DFT results

According to PBEsol, a neutral H interstitial in SrLaAgSe3 in Cmcm (36-atom cell) has a calculated energy separation between the highest filled and lowest empty states of 0.000 eV.
At the vdW-DF-cx level, orthorhombic Ni2Nb2GeSi in Pmc2_1, No. 26 shows a density of states within about 0.4 eV of the Fermi energy of 0.628 states/eV per atom.
According to r²SCAN, GaAl3PAs3 in P3m1 has a lattice parameter along the a axis of 3.968 angstrom and a cell parameter along the c axis of 13.05 angstrom.
According to optPBE-vdW, orthorhombic Ni2TiHfSi2 in Amm2, No. 38 has a density of states within about 0.4 eV of the Fermi energy of 0.732 states/eV per atom.
At the r²SCAN level, the (110) surface of NbMoCr2C2 in P4mm (8.6 Å film) shows a surface energy per unit area of 1.85 J/m².
At the TM level, trigonal TaZrSeTe3 in P3m1, No. 156 shows a density of states within about 0.4 eV of the Fermi energy of 0.436 states/eV per atom.
At the LDA level, the neutral point defect V_Ga (site 1 of 4) in monoclinic Ga4In4As7Sb in Pm, No. 6 (32-atom supercell) shows a calculated energy separation between the highest filled and lowest empty states of 0.000 eV.
At the r²SCAN level, the neutral point defect Vac_V (site 9 of 9) in triclinic V9S8 in P1, No. 1 (34-atom supercell) (remark: doubtful: the average over energy may be far from the value at the Fermi level itself, and can even change the other way) shows a density of states within about 0.4 eV of the Fermi energy of 0.619 states/eV per atom.
At the r²SCAN level, monoclinic AgNb5 in P2/m, No. 10 shows an atomic volume of 17.8 Å³ per atom.
At the rVV10 level, the point defect Sc_Cu in orthorhombic CuSiO3 in Pmma, No. 51 (with 25% scandium) (remark: not the ground state; doubtful: the moment doesn't fit the electron count, so bands are partly filled on this k-mesh) shows a cell spin magnetic moment of 1.133 Bohr magnetons and a largest single-site spin moment (m_max) of 0.601 Bohr magnetons.
At the RPA@r2SCAN level, AgPdAl3 in P3m1 shows a mixing enthalpy with respect to P-3m1 Ag2Al3 and P-3m1 Pd2Al3 of -39.85 meV atom⁻¹.
At the rVV10 level, the neutral point defect Co_Pu in orthorhombic Co2PuSi2 in Fmmm, No. 69 (vs. pure elements, 30 atoms/cell) (remark: doubtful: it includes the strain energy of another functional's geometry) shows a defect formation enthalpy ΔH_f of 3.31 eV.